DFT results

Formula & System & Functional & Remark & Binding energy per area between adjacent layers [meV Å⁻²] \\
\hline
R-type WSe$_2$ homobilayer switching from AbA BcB to AbA CaC stacking by interlayer sliding & at +2% biaxial strain, sites lettered from the bottom, anions in capitals & LDA & not checked against measurements; the LDA lacks long-range dispersion & 12.87 \\